DFT results

When the (010) surface plane of SnNbTi (Cmcm, #63) is calculated with r²SCAN, the workfunction is 3.94 eV.
We ran r²SCAN on the (110) surface plane of ZnRuTm (Imma, #74) and found that its workfunction is 3.52 eV.